First-principles data

| Formula | Symmetry | System | Method | Remark | Result | experimental value |
|---|---|---|---|---|---|---|
| MnPd3Cu4 | Im-3m, cubic | - | r2SCAN | - | bulk modulus 162 GPa | - |
| Sb4(CO4)(PO4)3 | Cm, monoclinic | (1 1 -1) face | r2SCAN+rVV10 | perhaps lowered by a distortion | surface energy 0.42 J/m² | - |
| CuBeGaSe3 | Cc, monoclinic | - | HSE06 | - | calculated least direct gap 2.10 eV; calculated band gap with spin-orbit coupling 2.05 eV | - |
| Fe7Ni2 | P-3m1, trigonal | - | r2SCAN | - | net moment 2.37 μB per atom | - |
| Sr16Mn7HfMo8O48 | P-1, triclinic | - | r2SCAN+U | - | volume 12.9 Å³ per atom | - |
| Co2Mn3O8 | Pmn21, orthorhombic | - | r2SCAN+U | - | net moment 0.23 μB per atom | - |
| Ca2YSbO6 | R-3, rhombohedral | (01-12) face | r2SCAN | - | surface energy 1.26 J/m² | - |
| Na2LaCu2Te4 | C2/m, monoclinic | - | r2SCAN+rVV10 | - | shear modulus 9 GPa; Young's modulus 25 GPa | - |
| PdAu7 | Fm-3m, cubic | - | r2SCAN | - | bulk modulus 158 GPa | - |
| Sr2ScGaO5 | Ima2 | - | HSE06 | - | energy of formation -2.91 eV per atom | - |
| 1T-zirconium(IV) selenide | P-3m1, trigonal | - | rev-vdW-DF2 | - | energy of formation -1.37 eV per atom | - |
| K2(ClO4)Cl | P4/nmm, tetragonal | - | r2SCAN | - | density 1.95 g/cm³; energy above competing phases 102 meV/atom; cohesive energy 2.99 eV/atom | - |
| AgSbP2Te6 | R-3, rhombohedral | (0001) face | the study of adsorption in HSE06+D4 (starting from r2SCAN+rVV10's structures) | at this coverage | adsorption energy of H by HSE06+D4 0.69 eV | - |
| Pb15Zr16SnO48 | Imm2, orthorhombic | - | HSE06 | - | volume 14.6 Å³ per atom | - |
| Ge2SiO6 | C2/c, monoclinic | - | r2SCAN | with most of the surface rearranged | elongation of the equilibrium shape 1.18; flatness of the equilibrium shape 1.049; share of the equilibrium shape on its main form of face 64 %; mean surface energy of the equilibrium shape 0.82 J/m²; formation energy of a 5 nm particle -2.036 eV per atom; sphericity of the equilibrium shape 0.84 | - |
| NaPt4Si4 | I422, tetragonal | - | r2SCAN | - | volume 17.7 Å³ per atom | - |
| Nd2AgSe | Cmcm | - | HSE06 | 4f levels left out | calculated band gap 0.00 eV | - |
| Rb2Fe2TiMo6O24 | P-1, triclinic | - | r2SCAN+U | - | largest atomic moment 4.02 μB; magnetisation 0.00 T; lead of parallel spins over the best other order -3 meV per magnetic atom | - |
| La8Sc7GaO24 | P-1, triclinic | - | HSE06 | - | calculated band gap with spin-orbit coupling 5.95 eV; density 5.97 g/cm³; energy above competing phases 10 meV/atom | - |
| Sc4Pd3In | Im-3m, cubic | - | r2SCAN | - | calculated band gap 0.00 eV | - |
| CuGeSiP3 | Cm, monoclinic | - | LDA | - | density 3.98 g/cm³; energy above competing phases 7 meV/atom; states at Fermi level 0.09 per eV per atom | - |
| Li2SrI4 | Cmmm, orthorhombic | (2 2 1) face | r2SCAN+rVV10 | - | surface energy 0.23 J/m² | - |
| chalcopyrite cadmium germanium diphosphide | I-42d, tetragonal | - | optB86b-vdW | - | density 4.54 g/cm³; energy above competing phases -15 meV/atom | density = 4.48 g/cm³ (chalcopyrite) |
| La2FeGaO6 | P21/c, monoclinic | - | r2SCAN | - | density 6.89 g/cm³; energy above competing phases 15 meV/atom; cohesive energy 6.10 eV/atom | - |